Calculated properties

Q: What does DFT (r2SCAN) give for La<sub>6</sub>MgSn (#123)?
A: The log-log slope of magnetic moment versus volume is 9.73 and the B is 34.5 GPa.

Q: What does r2SCAN+U give for NaMnVO4 (Pnma)?
A: The average Na Bader charge is 0.89 e, the average Mn Bader charge is 1.61 e, the average V Bader charge is 2.25 e and the average O Bader charge is -1.19 e.